Simulation summary

- Si₂₃.₈Al₁₂.₃O₅₉.₄N₄.₅ glass: r2SCAN meta-GGA (remark: a learned potential made the glass) static dielectric constant ε0 5.10
- Hf₂₄Ti₄.₇Al₃Zr₂O₆₆.₂ glass: r2SCAN+rVV10 (remark: a learned potential made the glass) dens. 8.078 g/cc, elastic modulus (E) 152 GPa, mean coordination of the cations 6.23, bond length (mean) 2.072 angstrom, formation energy per atom -3.62 eV per atom
- germanium-tellurium-selenium glass (17 at.% Ge, 11 at.% Te and 72 at.% Se): r2SCAN+rVV10 (remark: a learned potential made the glass) dens. 4.361 g/cc, elastic modulus (E) 14.8 GPa, average atomic coordination 2.35, bond length (mean) 2.412 angstrom, formation energy per atom -0.0648 eV per atom
- In₂₇.₇Hf₁₀.₂O₆₂ glass: r2SCAN meta-GGA (remark: a learned potential made the glass) static dielectric constant ε0 18.4
- amorphous Si64Al36 oxide: r2SCAN meta-GGA (remark: a learned potential made the glass) static dielectric constant ε0 4.95
- amorphous Sn6Te74Se20: r2SCAN with HSE06's shift (remark: a learned potential made the glass) refractive index at a wavelength of 1550 nm 4.648
- Si₂₇Al₉Y₄.₉O₂₇.₂N₃₁.₉ glass: r2SCAN with HSE06's shift (remark: a learned potential made the glass) calculated Tauc gap 4.66 eV, refractive index at a wavelength of 633 nm 1.897
- amorphous Sn69Si20Hf11 oxide: r2SCAN with HSE06's shift (remark: a learned potential made the glass) calculated Tauc gap 3.03 eV, refractive index at a wavelength of 633 nm 1.931
- Al₂₂.₅P₆.₃B₅.₂Si₃O₆₃.₁ glass: r2SCAN meta-GGA (remark: a learned potential made the glass) static dielectric constant ε0 6.51
- Al₂₉.₁Y₈.₆La₇.₇O₂₇.₃N₂₇.₃ glass: r2SCAN meta-GGA (remark: a learned potential made the glass) static dielectric constant ε0 14.7
- gallium-germanium-tellurium glass (6 at.% Ga, 50 at.% Ge and 44 at.% Te): r2SCAN meta-GGA (remark: a learned potential made the glass) static dielectric constant ε0 28.6
- Si₂₄.₉Y₁₀.₂O₆₅ glass: a learned potential dens. 3.072 g/cc, atomic density 70.06 atoms/nm³, average cation CN 4.704
- germanium-tellurium-selenium glass (20 at.% Ge, 75 at.% Te and 5 at.% Se): r2SCAN+rVV10 (remark: a learned potential made the glass) dens. 5.413 g/cc, elastic modulus (E) 18.9 GPa, average atomic coordination 2.56, bond length (mean) 2.706 angstrom, formation energy per atom 0.0668 eV per atom
- amorphous Ga38In34Zn28 oxide: r2SCAN+rVV10 (remark: a learned potential made the glass) dens. 5.835 g/cc, elastic modulus (E) 98.5 GPa, mean coordination of the cations 4.72, bond length (mean) 2.010 angstrom, formation energy per atom -1.80 eV per atom
- Y/Hf-doped Al₂O₃ glass (13 cation % Y and 5 cation % Hf): r2SCAN with HSE06's shift (remark: a learned potential made the glass) calculated Tauc gap 5.91 eV, refractive index at a wavelength of 633 nm 1.759
- Si₂₄.₄La₉.₂Al₆.₄O₃₅.₄N₂₄.₆ glass: r2SCAN meta-GGA (remark: a learned potential made the glass) static dielectric constant ε0 11.3
- Si₃₁B₄.₃Al₃.₅O₃₆.₁N₂₅.₁ glass: r2SCAN with HSE06's shift (remark: a learned potential made the glass) calculated Tauc gap 5.14 eV, refractive index at a wavelength of 633 nm 1.700
- (Hf₀.₇₂Si₀.₂₈)O₂ glass: r2SCAN+rVV10 (remark: a learned potential made the glass) dens. 7.382 g/cc, elastic modulus (E) 114 GPa, mean coordination of the cations 5.71, bond length (mean) 2.012 angstrom, formation energy per atom -3.49 eV per atom
- SiB₀.₃₄C₀.₂₃₄N₀.₅₅₃ glass (2.808 g/cm3): r2SCAN+rVV10 (remark: a learned potential made the glass) elastic modulus (E) 226 GPa, bond length (mean) 1.900 angstrom, formation energy per atom -0.294 eV per atom, calculated pressure 0.63 GPa
- ITZO glass (In:Zn:Sn = 44:31:25): r2SCAN meta-GGA (remark: a learned potential made the glass) static dielectric constant ε0 15.3
- Y₂₁.₈Hf₉.₂Zr₅.₉O₆₃ glass: r2SCAN+rVV10 (remark: a learned potential made the glass) dens. 6.284 g/cc, elastic modulus (E) 135 GPa, mean coordination of the cations 6.29, bond length (mean) 2.221 angstrom, formation energy per atom -3.80 eV per atom
- Si:H glass (39 at.% H, 1.819 g/cm3): r2SCAN meta-GGA (remark: a learned potential made the glass) static dielectric constant ε0 8.96
- Si₂₅.₈Al₉.₁O₆₅.₂ glass: r2SCAN+rVV10 (remark: a learned potential made the glass) dens. 2.325 g/cc, elastic modulus (E) 74.6 GPa, mean coordination of the cations 4.01, bond length (mean) 1.653 angstrom, formation energy per atom -2.98 eV per atom
- Al₂₁.₉Mg₁₀.₅B₉.₇O₅₇.₉ glass: r2SCAN meta-GGA (remark: a learned potential made the glass) static dielectric constant ε0 7.28